Computed values

With r²SCAN, we obtain for tetragonal SrPd4SbP2 in P4/mmm a lightness (L*) of 69, a CIE 1976 a* coordinate of 13, a b* coordinate in CIELAB colour space of 7 and a C* (CIELAB color) of 15.

With r2SCAN+U, we obtain for triclinic CsGeVF6 in P1 a computed direct band gap of 2.09 eV.

Calculations on Au8In2Ge in Immm with HSE06 yield a computed band gap Eg of 0.00 eV.

With HSE06, we obtain for tetragonal LaGdOs2P2O2 in P4mm a computed band gap Eg of 0.00 eV.

With r2SCAN+rVV10, we obtain for monoclinic Ba8PdZn2 in C2/m a μ_0M_s of 0.001 T and a spin polarisation at the Fermi level of -25 %.

With r²SCAN, we obtain for hexagonal DyMgPd in P-62m (remark: metallic, and in good metals electrons carry most of the heat) a B/G of 4.38, a compressional wave velocity of 3.64 km/s, a transverse sound velocity of 1.52 km/s, an average sound velocity of 1.72 km/s, a Debye temperature θD of 185 K and a κph,min of 0.48 W/m-K.

With r²SCAN, we obtain for ScNi2Ga3 in P6/mmm an unscreened free-carrier plasma energy ħω_p of 4.84 eV, a lowest unscreened intraband plasma energy over electric-field directions of 4.70 eV, a first (lowest) plasmon energy of 15.41 eV, an absorptance averaged over the solar spectrum in the opaque limit of 45 %, a visible light transmission (VLT) through a 10 nm film of 27 % and a width of the hyperbolic region of 0.00 eV.

Calculations on monoclinic Sc4FeIn in C2/c with r²SCAN yield a Sc–Fe nearest-neighbor distance of 2.63 Å and a Sc–In nearest-neighbor distance of 3.01 Å.

Calculations on hexagonal Sc6FeGe2 in P-62m with r²SCAN yield a Vzz at the Fe nucleus of 0.56 ×10²¹ V/m², an iron electric field gradient (EFG) asymmetry parameter of 0.00, a Vzz at the Ge nucleus of 2.40 ×10²¹ V/m², a germanium electric field gradient (EFG) asymmetry parameter of 0.00, a magnitude of e²qQ/h at the Ge site of 11.4 MHz and a highest zero-field quadrupole resonance frequency of the Ge nuclei of 1.89 MHz.

In experiments on SrSe (NaCl type, Fm-3m), the optical gap is 3.73 eV (300 K, absorption edge). With HSE06, we obtain for hexagonal SrSe in P6_3/mmc a computed band gap Eg of 3.29 eV.

With r²SCAN, we obtain for rhombohedral BaPtAg2 in R3m a Vzz at the Ba nucleus of -11.3 ×10²¹ V/m², a barium electric field gradient (EFG) asymmetry parameter of 0.00, a magnitude of e²qQ/h at the Ba site of 64.5 MHz and a highest zero-field quadrupole resonance frequency of the Ba nuclei of 32.3 MHz.

With r²SCAN, we obtain for tetragonal Ba2Ag2Au4Al in I4/mmm a ρ of 9.90 g/cm³.

Calculations on tetragonal PmGdO2I2 in P4mm with r2SCAN+rVV10 shifted to the HSE06 gap yield a long-wavelength refractive index of 2.12, an ion-clamped dielectric constant of 4.48, a n at 589 nm of 2.17, a Δn (long-wavelength limit) of 0.105, a birefringence Δn at 589 nm of 0.116 and an Abbe number Vd of 28.

With r²SCAN, we obtain for orthorhombic GdY2Mg3ZnGa2 in Amm2 a heat of formation of -0.50 eV per atom.

With r²SCAN, we obtain for trigonal FeNi2Pd6 in P-3 an average Bader volume of Fe of 11.1 Å^3, an average Bader volume of Ni of 10.9 Å^3 and an average Bader volume of Pd of 15.5 Å^3.

Calculations on monoclinic C4H8N2O in P2_1/c with r2SCAN+rVV10 shifted to the HSE06 gap yield a long-wavelength refractive index of 1.63, an ion-clamped dielectric constant of 2.66, a n at 589 nm of 1.65, a Δn (long-wavelength limit) of 0.164, a birefringence Δn at 589 nm of 0.173 and an Abbe number Vd of 55.

Calculations on monoclinic Cd3GeSe2F6 in C2/m with HSE06 yield a computed band gap Eg of 3.03 eV.

Calculations on rhombohedral Na3Ag3CdBr8 in R-3m with r2SCAN+SOC yield a SOC-induced valence-band spin splitting of 0.00 meV, a VB spin-splitting coefficient α of 0.00 eV Å, a SOC-induced conduction-band spin splitting of 0.00 meV and a conduction band spin splitting parameter αc of 0.00 eV Å.

With r2SCAN+rVV10, we obtain for monoclinic PdSbTe in P2_1/c an unscreened plasma frequency of 3.79 eV, a Fermi-surface rms average of vF of 5.37 ×10⁵ m/s, an interconnect figure of merit ρλ of 19.7 ×10⁻¹⁶ Ω m², a smallest principal plasma frequency of 3.14 eV, a ħω_p (max) of 4.31 eV and a figure of merit ρλ along the optimal transport axis of 15.8 ×10⁻¹⁶ Ω m².

With r2SCAN+rVV10, we obtain for monoclinic CsCuPSe3 in P2_1/c an average Bader volume of Cs of 37.1 Å^3, an average Bader volume of Cu of 15.7 Å^3, an average Bader volume of P of 14.6 Å^3 and an average Bader volume of Se of 33.1 Å^3.

Calculations on orthorhombic NiIn3 in Pnma with r²SCAN yield a resistivity–mean free path product along the worst axis of 18.9 ×10⁻¹⁶ Ω m².

Calculations on tetragonal PuTc2Ge2C in P4/mmm with r²SCAN yield an imaginary dielectric function ε2 (interband only) at 3 eV of 15 and an imaginary dielectric function ε2 (interband only) at 5 eV of 13.

With r2SCAN+U, we obtain for triclinic Li4FeP6O18 in P1 an average Bader volume of Li of 3.5 Å^3, an average Bader volume of Fe of 11.5 Å^3, an average Bader volume of P of 2.9 Å^3 and an average Bader volume of O of 16.7 Å^3.

With r²SCAN, we obtain for Cu7Ag in I4/mmm an unscreened plasma frequency of 8.79 eV, a Fermi-surface rms average of vF of 11.3 ×10⁵ m/s, an interconnect figure of merit ρλ of 7.33 ×10⁻¹⁶ Ω m², a smallest principal plasma frequency of 8.76 eV, a ħω_p (max) of 8.80 eV and a figure of merit ρλ along the optimal transport axis of 7.28 ×10⁻¹⁶ Ω m².

Calculations on SrMg9Ga2 in I41/amd with r²SCAN yield a Ga 4s orbital occupancy per atom of 1.7, an EF-referenced center of mass of the occupied Ga 4s partial DOS of -6.46 eV, a Ga 4p orbital occupancy per atom of 3.8 and an EF-referenced center of mass of the occupied Ga 4p partial DOS of -2.56 eV.

Calculations on monoclinic C4H16Cl4N2O2Pd in P2_1/c with HSE06 yield a computed fundamental gap including spin–orbit effects of 3.52 eV.

With r2SCAN shifted to the HSE06 gap, we obtain for orthorhombic RuSbAs in Pmn2_1 a long-wavelength refractive index of 4.35, an ion-clamped dielectric constant of 18.9, a n at 589 nm of 4.76, a Δn (long-wavelength limit) of 0.702, a birefringence Δn at 589 nm of 0.623 and a direct-transition absorption onset at α = 1 × 10⁴ cm⁻¹ of 1.20 eV.

Calculations on tetragonal RhPt12Sb3 in P4/mmm with r²SCAN yield a net magnetic moment μ of 0.08 μB per atom.

Calculations on orthorhombic C7H6Cl2OS in P2_12_12_1 with r2SCAN+rVV10 yield a C 2p orbital occupancy per atom of 2.8, an occupied C 2p band centre relative to the VBM of -4.98 eV, a H 1s orbital occupancy per atom of 0.7, an occupied H 1s band centre relative to the VBM of -6.10 eV, an O 2p orbital occupancy per atom of 4.8 and an occupied O 2p band centre relative to the VBM of -2.90 eV.

Calculations on ZrRhGa2 in Cmcm with r²SCAN yield a Zr 4d orbital occupancy per atom of 2.9, an EF-referenced center of mass of the occupied Zr 4d partial DOS of -2.15 eV, a Rh 4d orbital occupancy per atom of 8.3, an EF-referenced center of mass of the occupied Rh 4d partial DOS of -2.71 eV, a Ga 4s orbital occupancy per atom of 1.0 and an EF-referenced center of mass of the occupied Ga 4s partial DOS of -7.05 eV.

With r²SCAN, we obtain for trigonal TiCo3Ga2 in P-3m1 an unscreened plasma frequency of 2.94 eV, a Fermi-surface rms average of vF of 3.99 ×10⁵ m/s, an interconnect figure of merit ρλ of 24.1 ×10⁻¹⁶ Ω m², a smallest principal plasma frequency of 2.56 eV, a ħω_p (max) of 3.11 eV and a figure of merit ρλ along the optimal transport axis of 21.2 ×10⁻¹⁶ Ω m².

Calculations on Mn6AlSi in P4/mmm with r²SCAN yield a G of 87.3 GPa, a Young's modulus E of 213 GPa, a Poisson ratio (ν) of 0.22, a ρ of 6.30 g/cm³, a hydrostatic bulk modulus of 125 GPa and a universal elastic anisotropy index of 0.87.